First-principles data

HISS run on oxygen interstitial close to the amorphous Al2O3/amorphous InGa3Zn2O8 interface, 3.6 Å into the amorphous Al2O3 from interface 1, bonded to 1 Al + 1 O at charge +1, bonded to 4 Al at charge -2 (remark: one site in one model; the same calculation in HSE06 missed its lab check) finished: transition level above valence band of amorphous InGa3Zn2O8 (+1/0) = 1.52 eV, transition level above valence band of amorphous InGa3Zn2O8 (0/-2) = 2.73 eV
TASK run on an O vacancy with added NH near the interface of amorphous HfO2 on amorphous InGa3Zn2O8, 0.7 Å into the amorphous InGa3Zn2O8 from interface 1 (remark: one site in one model; the passivant doesn't stay bonded at the defect; the defect moves or rebonds away from this site; includes a wider rearrangement of the stack; the same calculation in HSE06 missed its lab check) finished: transition level above valence band of amorphous InGa3Zn2O8 (+6/+5) = 1.30 eV